Computed values

ZnInGaO$_{4}$ (space group R3m, #160), lithium-on-zinc substitution (LiZn), ordered model, q = -1, n$_{def}$ = 1×10²⁰ cm⁻³, without phonon-carrier scattering
functional: PBEsol (partly with r2SCAN force constants) + T-matrix and Boltzmann transport
remark: the same calculation in r2SCAN missed its lab check on dopants that give free carriers; the defect's scattering is probably a little low; the real, disordered material conducts heat much less well
phonon thermal conductivity parallel to the c-axis at T = 300 K: 15.7 W/(m·K)

3C-SiC, manganese interstitial (Mn$_{i}$), charge state +1, free-carrier scattering neglected, defect concentration 1 × 10²⁰ cm⁻³
functional: r2SCAN + T-matrix and Boltzmann transport
remark: this method missed its lab check on dopants that give free carriers; the defect's scattering is probably a little low; may not be converged in the phonon mesh
LTC at 300 K with the defect modelled as massless and altering only the interatomic force constants: 340 W/(m·K)

w-AlN, palladium-on-aluminum substitution (PdAl), charge state -3, free-carrier scattering neglected, defect concentration 1 × 10²⁰ cm⁻³
functional: PBEsol (partly with r2SCAN force constants) + T-matrix and Boltzmann transport
remark: the same calculation in r2SCAN missed its lab check on dopants that give free carriers; the defect's scattering is probably a little low; from a small supercell, whose images affect the defect strongly; rough, as an atom is too loosely held to be harmonic
κ$_{L}$ (⊥ c, 300 K): 96.7 W/(m·K)
phonon thermal conductivity parallel to the c-axis at T = 300 K: 98.6 W/(m·K)

β-Ga2O3 (space group C2/m), Cr on Ga's site, octahedral Ga site, charge +1, 2 unpaired electrons, no free-carrier scattering, 1e20 defects/cm³, averaged over directions
functional: PBEsol (partly with r2SCAN force constants) + T-matrix and Boltzmann transport
remark: the same calculation in r2SCAN missed its lab check on dopants that give free carriers; the defect's scattering is probably a little low; leaves out scattering by the defect's spin or reorientation; the change in the bonds probably reaches beyond the atoms calculated; sensitive to a small gap between the defect's levels
lattice thermal conductivity at 300 K with defect scattering from force-constant changes only: 15.3 W/(m·K)